First-principles data

| compound | symmetry | method | electron mean free path λ at 300 K (r2SCAN) [nm] |
|---|---|---|---|
| PrSn2 | Cmmm, no. 65 | phonons alone in r2SCAN, at 300 K | 6.7 |